[WC] RbLiO(110) [Pnma, orthorhombic], 9.2 Å film: electron affinity = 0.45 eV
[WC] copper(II) sulfate (CuSO4), neutral vacancy on the Cu sublattice in a sheet, 24-atom cell: electron affinity = 7.30 eV
[HSE06+D3] 4H-AgI [P63mc], sheet, 1 layer: electron affinity = 3.23 eV
[DFT (LDA)] Cu2CdGeSe4 [Pmn21], (110) surface, 10.4 Å film: electron affinity = 4.24 eV